Ag2VO2(AsO4) [#2], interstitial arsenic, at the chemical potential limit most favorable to the defect; r2SCAN with HSE06 band edges (remark: further charges may be stable); formation energy with Fermi level in mid gap: 1.77 eV
Zr4IrAu [#216]; r²SCAN; quadrupole coupling size (Au): 188 MHz; highest NQR line (Au): 94.2 MHz
Sm2RuGe2 [#12]; r²SCAN; field gradient Vzz (Ru): -4.50 ×10²¹ V/m²; field gradient's asymmetry (Ru): 0.73; quadrupole coupling size (Ru): 50.1 MHz; highest NQR line (Ru): 13.8 MHz
Cu2Al2Se3S [C2]; GW (G0W0@r2SCAN); theoretical band gap: 2.64 eV